DFT results

RPBE run on copper solute at the Σ5 (310)[001] coincidence-site-lattice symmetric tilt boundary in bcc tantalum, areal solute density 1/1.04 nm⁻² (remark: only its sign in r2SCAN was checked against measurements; the cut leaves faces that lie above the crystal's plain ones) finished: Rice-Wang strengthening energy per solute atom (positive = strengthening, negative = embrittling), solute in its most stable site on either fracture surface = -0.56 eV
r2SCAN molecular dynamics run on α-cristobalite SiO2(101) at a coverage of 4.9 Cl/nm², one impact of a neutral 25 eV Ar atom, incidence along the surface normal, impact parameter 1.52 Å with respect to Cl at height 1.5 Å and 1.48 Å with respect to Si at depth 0.5 Å, surface temperature 0 K, depth counted downward from the top host atom (remark: one trajectory, not a mean) finished: depth of the projectile at t = 34 fs = -1.64 Å, depth of the projectile at t = 42 fs = -1.06 Å, depth of the projectile at t = 58.5 fs = 0.06 Å, depth of the projectile at t = 83.8 fs = 1.29 Å, depth of the projectile at t = 115.4 fs = 2.58 Å, depth of the projectile at t = 198.5 fs = 2.62 Å
ωB97X-D3(BJ) run on the gas-phase oxidative addition Co(CO)3 + Cl2 → CoCl2(CO)3 (remark: the path may end in a higher isomer of the product) finished: Cl–Cl distance of the broken bond in the product = 4.36 Å, Mayer bond order of the broken Cl–Cl bond in the product = 0.03, Co–Cl internuclear separation for the product's new bond = 2.21 Å, Mayer's bond order for the new cobalt-chlorine bond in the reaction product = 0.93, Hirshfeld atomic charge q(Co) in the product = 0.09 e
RPBE//r2SCAN+rVV10 run on Ge(110), with one H on each top Ge atom, after replacing 8.8 H per nm² by Cl, removal of one surface atom as GeCl(g), 1.36 nm² cell (remark: not checked against measurements; an upper bound) finished: lowest removal energy found among the sites, with any ligands supplied by the surface = 1.72 eV
rev-vdW-DF2 run on dissociation of adsorbed MoOCl4 into adsorbed MoCl4 and O on Mo-covered, Si-terminated tetragonal MoSi2(112) (19.4 Mo nm⁻²), surface cell area 1.24 nm² (remark: the barrier may be far too high, as the path may not begin at the reactant's lowest pose) finished: r(Mo···O) of the scissile bond in the transition structure = 2.58 Å, magnitude of the imaginary frequency at the transition state in the rigid-slab approximation = 45 cm^-1, Bader charge on the adsorbate in the transition state (net) = -2.04 e, ZPE correction to Ea,fwd = -0.02 eV
r2SCAN-D4/SMD//B3LYP-D4 run on the aqueous cleavage of the Si-C bond of SiF3-C(SiH3)3 (a cluster model of SiC or SiCO) by HF2⁻, 3 further explicit waters, etchant at 1 mol/L, associative path (remark: this method missed its lab check; the change with temperature is unreliable; rough, as its top isn't a saddle) finished: log10 k (Eyring, per bond, k in s⁻¹, 80 °C, 1 M etchant) = 1.6
r2SCAN with semicore states run on amorphous oxide with a metal composition of In:Ga:Zn = 2:3:1, O atom (bonded to 2 In and 1 Ga at 1.92 to 2.04 Å), sample 8, generated by quenching, no defect introduced (remark: such values missed their lab check; a learned potential made the glass) finished: electric quadrupole coupling constant C_Q of the O-17 nucleus = 5.07 MHz
r2SCAN ΔSCF on r2SCAN+rVV10 geometries run on β-Si3N4(0001) termination carrying 6.0 NH2 + 6.0 NH per nm², C atom (in C7H13HfN2; bonded to H, 2 C and Hf; one of 5 alike) of the adsorbed product of the step N-Hf(C5H5)(NMe2)2* + NH3 → N-Hf(C5H5)(NH2)(NMe2)* + HNMe2 (earlier: HfCp(NMe2)3 binds at N-H and loses NMe2 as HNMe2), at a coverage of 0.67/nm² (remark: not checked against measurements; the product may have lower forms) finished: initial-state part of the C 1s shift (relative to C bonded to H, 2 C and Hf in gaseous HfCp(NMe2)3) = -0.25 eV
HSE06 ΔSCF run on bilayer of a-Al2O3 on top of a-SiO2, O atom (bonded to 3 Al at 1.78 to 1.80 Å; 2.3 Å from the defect's centre; 2.8 Å into the amorphous Al2O3 from the interface) at an O vacancy (charge +1; spin moment 1 μB; 2.6 Å into the amorphous Al2O3 from the interface) in a stack (remark: atoms' shifts narrowly missed their lab check; one small model of the interface; the mean of any spin-split line; not converged with the cell's size) finished: O 1s binding energy shift relative to the average inside the defect-free amorphous Al2O3 = 1.32 eV
ωB97X-D3(BJ) run on complex between the products Si(NHNH2)(OCH3)3 and CH3OH of the gas-phase Si(OCH3)4 + N2H4 protolysis, in the singlet electronic state finished: entropy difference ΔS vs. free reactants (298 K, 1 bar) = -139.5 J/(mol K), sum of Hirshfeld atomic charges Σq over the fragment from reactant 1 = -0.02 e
r²SCAN run on amorphous In2O3, O atom (bonded to 3 In; 3.59 Å from the defect) at interstitial H (charge -1; as H on metal; nearest metals In at 1.7 Å, In at 3.1 Å, In at 3.1 Å, In at 3.2 Å and In at 3.5 Å) (remark: not checked against measurements; a learned potential made the glass; usually not the lowest form at this charge; includes a lasting rearrangement of the glass; without the cell's charged background, about 0.2 eV higher per unit of positive charge; with the core hole its sign may differ) finished: O 1s binding energy shift without final-state effects, relative to the O average in the defect-free film = -0.20 eV, initial-state O 1s core-level binding energy shift relative to the same atom in the defect-free structure = 0.05 eV
HISS run on O vacancy near the interface of Hf0.5Zr0.5O2 on SiO2 on Si(001), 0.6 Å into the amorphous SiO2 from interface 2, the first interface of SiO2 with Hf0.5Zr0.5O2, at a site bonded to 2 Si (remark: one site in one model; one charge is only metastable; not converged with the cell's size; the same calculation in HSE06 missed its lab check) finished: +2/0 trap level above the silicon valence band edge = -0.30 eV